First-principles data

When YFeCo (space group Imma) is calculated with DFT-r2SCAN, the plasma frequency ωp is 3.44 eV, the Fermi-surface rms average of vF is 3.74 ×10⁵ m/s, the product of resistivity and mean free path is 17.8 ×10⁻¹⁶ Ω m², the minimum plasma energy ħω_p is 3.17 eV, the max. plasma freq. is 3.76 eV and the ρλ along the most favorable axis is 14.5 ×10⁻¹⁶ Ω m².